Calculated properties

Q: What does PBEsol on HSE06 geometries give for interstitial Co in diamond-cubic Ge (Fd-3m) (at the measured lattice, charge +1, spin 1, about Td symmetry, nucleus: Co with 10 Ge at 2.52 to 2.85 Å, part of the defect and with the most spin) (remark: not checked against measurements)?
A: The ⁵⁹Co nuclear quadrupole coupling constant is 0.00 MHz.

Q: What does LDA on r2SCAN+rVV10 geometries give for an unsupported 6-cation-layer HfO2 (111) slab cleaved from the monoclinic P21/c phase (clean surfaces, 2 La substituting for Hf and 1 O vacancy per 49 Å² cell, dopants in the subsurface (second) cation layer) (remark: the same calculation in r2SCAN+rVV10 missed its lab check)?
A: The segregation energy E_seg relative to the centre of the film (negative if favourable) is -0.720 eV per La.

Task: estimate the DFT-r2SCAN result for S_i diffusion in tungsten carbide WC (P-6m2, hexagonal) (host C pushed off its site and replaced by S in the relaxed initial state) (remark: not checked against measurements; the small cell strains the saddle, raising its energy; a lower path may have been missed).
Answer: classical (001) in-plane migration barrier (no ZPE) 4.26 eV and ZPE-corrected diffusion barrier in the (001) plane 4.24 eV

Q: What does DFT-r2SCAN give for polar orthorhombic (Pca21) Hf0.5Zr0.5O2 with Sn on 6.25% of the cation sites (biaxially strained (+2%) (111) film, single Hf15Zr15Sn2O64 SQS, coherent polarization reversal by exchange of the polar and nonpolar spacer layers) (remark: the same calculation in r2SCAN+rVV10 missed its lab check; another path to the same state is lower; real films switch at far lower fields)?
A: The forward intrinsic coercive field (maximum-slope estimate from the switching path) is 7.6 MV/cm and the intrinsic coercive field from the maximum slope of the switching path, backward is 7.8 MV/cm.